crystal; space group; case; theory; remark; result
TiSeTe; -; sheet; HSE06 hybrid DFT; doubtful; electron affinity 4.95 eV
hexagonal HfWN₂; P-6m2, No. 187; -; DFT (PBEsol); -; formation energy -1.10 eV/atom